Simulation summary

We ran r2SCAN+rVV10 on a freestanding (011)-oriented ZrO2 thin film 8 cation layers thick, cut from the ferroelectric orthorhombic Pca2_1 phase (polar axis: c, cell area: 38 Å², adsorbed H2O: 2 per face, H⁺ moved from positive to negative face: 1) (remark: not checked against measurements) and found that its interlayer relaxation between cation layers 1 and 2 relative to the bulk (numbered from the positive polar surface) is -6.0 %, its interlayer relaxation between cation layers 2 and 3 relative to the bulk (numbered from the positive polar surface) is 3.2 %, its interlayer relaxation between cation layers 3 and 4 relative to the bulk (numbered from the positive polar surface) is -0.8 %, its interlayer relaxation between cation layers 4 and 5 relative to the bulk (numbered from the positive polar surface) is 0.4 %, its interlayer relaxation between cation layers 5 and 6 relative to the bulk (numbered from the positive polar surface) is -0.4 % and its interlayer relaxation between cation layers 6 and 7 relative to the bulk (numbered from the positive polar surface) is 1.1 %.
We ran r2SCAN+rVV10 on an M-phase (P21/c) Hf0.5Zr0.5O2 (111) film with 8 layers of metal ions and vacuum on both sides (alternating planes of hafnium and zirconium, lateral lattice allowed to relax, areas as originally cut, pristine surfaces) (remark: this method missed its lab check) and found that its (d_1,2 − d_bulk)/d_bulk for cation planes numbered from the face with higher E_vac is 0.4 %, its (d_2,3 − d_bulk)/d_bulk for cation planes numbered from the face with higher E_vac is 0.9 %, its (d_3,4 − d_bulk)/d_bulk for cation planes numbered from the face with higher E_vac is 0.8 %, its (d_4,5 − d_bulk)/d_bulk for cation planes numbered from the face with higher E_vac is 0.8 %, its (d_5,6 − d_bulk)/d_bulk for cation planes numbered from the face with higher E_vac is 0.9 % and its (d_6,7 − d_bulk)/d_bulk for cation planes numbered from the face with higher E_vac is 0.9 %.
When a free-standing (100) film of 6 cation layers cut from monoclinic (P21/c) HfO2 (at -1.5% biaxial strain, bare) is calculated with r2SCAN+rVV10 (remark: this method missed its lab check), the relative change in interlayer spacing from the bulk value for cation layers 1 and 2 (layer 1 at the surface, mean of the two faces) is -2.0 %, the relative change in interlayer spacing from the bulk value for cation layers 2 and 3 (layer 1 at the surface, mean of the two faces) is 0.2 % and the relative change in interlayer spacing from the bulk value for cation layers 3 and 4 (layer 1 at the surface, mean of the two faces) is -0.3 %.